Simulation summary

compound & case & theory & remark & optical bandgap increase with E_F raised rigidly in the undoped host bands to give the same electron count [eV] & electron optical mass (pristine host, rigid-band model, same carrier concentration) [mₑ] & unscreened intraband plasma energy ħω_p of the dopant-free host with the Fermi level rigidly shifted to the same electron density [eV] \\
\hline
GaAlAs2 (P-4m2) with Te on 1.56% of the As sites (3.4×10²⁰ cm⁻³) & ordered alloy, periodic array of neutral dopants, at the undoped r2SCAN lattice, no spin-orbit coupling & r²SCAN & the same calculation in HSE06 missed its lab check & 0.312 & 0.277 & 1.31 \\
InSb (F-43m) with Sn on 6.25% of the In sites (9.0×10²⁰ cm⁻³) & periodic array of neutral dopants, at the undoped r2SCAN+rVV10 lattice, no spin-orbit coupling & HSE06 on r2SCAN geometries & this method missed its lab check & 1.222 & 0.201 & 2.49 \\